DFT results

r²SCAN+D3(BJ)-ATM gives Na2Li2BaP2 [R-3m] a formation energy per atom of -0.84 eV/atom.
DFT (r2SCAN) gives Ag9Cu [P4/mmm] a formation energy per atom of 0.03 eV/atom.
BEEF-vdW predicts that V3Cr2W7 [Immm] has a formation energy per atom of -0.04 eV/atom.
hybrid DFT (HSE06) predicts that hexagonal Nb<sub>4</sub>ZnGaC<sub>2</sub> [P-6m2] has a formation energy per atom of -0.59 eV/atom.
DFT (PBEsol) gives Sr2La2Ag2Se3S3 [Cm] a formation energy per atom of -1.58 eV/atom.
hybrid DFT (HSE06) predicts that monoclinic RhCu<sub>2</sub>Al<sub>2</sub> [Cm] has a formation energy per atom of -0.55 eV/atom.
PBEsol+D3(BJ) gives rhombohedral InGa<sub>3</sub>Sb<sub>2</sub>As<sub>2</sub> [R3m] (remark: doubtful: it includes the strain energy of another functional's geometry) a formation energy per atom of -0.10 eV/atom.
hybrid DFT (HSE06) gives tetragonal Mg<sub>4</sub>AuAl [I422] a formation energy per atom of -0.24 eV/atom.